Computed values

1. Ta4GeS7 (R3m), far pair: OFR2 electronic DOS in a window of about ±0.4 eV centered on the Fermi energy 0.525 states/eV per atom
2. TaWS2Se2 (P3m1): MS0 electronic DOS in a window of about ±0.4 eV centered on the Fermi energy 0.352 states/eV per atom
3. Sc6As2Te3Se (C2/m), neutral scandium monovacancy (next to 2 As, 1 Se and 3 Te), supercell size: 36 atoms: hybrid DFT (HSE06) electronic DOS in a window of about ±0.4 eV centered on the Fermi energy 0.359 states/eV per atom
4. W2MoReS8 (Imm2), neutral rhenium on the tungsten site, supercell size: 24 atoms: hybrid DFT (HSE06) (remark: doubtful: the cells may differ in a second way, such as a distortion that only some of them made, so their differences needn't come from the stated change) electronic DOS in a window of about ±0.4 eV centered on the Fermi energy 0.262 states/eV per atom
5. Si3C (P-3m1), arsenic-on-silicon substitution (next to 1 C), 4.17% As substitution: DFT-PBEsol electronic DOS in a window of about ±0.4 eV centered on the Fermi energy 0.234 states/eV per atom
6. SrRhGe2Si (I4mm), neutral interstitial rhodium, supercell size: 25 atoms: r²SCAN+D3(BJ) electronic DOS in a window of about ±0.4 eV centered on the Fermi energy 0.385 states/eV per atom
7. Mo2C (P-31m), Au substituting for Mo, 1 in 18: r²SCAN-L electronic DOS in a window of about ±0.4 eV centered on the Fermi energy 0.611 states/eV per atom
8. Rh2Ni2AsP (P4mm), neutral rhodium on the arsenic site, supercell size: 24 atoms: DFT-PBEsol (remark: doubtful: the average over energy may be far from the value at the Fermi level itself, and can even change the other way) electronic DOS in a window of about ±0.4 eV centered on the Fermi energy 0.709 states/eV per atom